First-principles data

Calculations on Zr3SnO8 (P2) (start: r²SCAN, carriers: holes) with G₀W₀@r2SCAN, with spin-orbit coupling where it matters, at 300 K yield a density-of-states mass of the holes by G0W0 of 6.25 mₑ.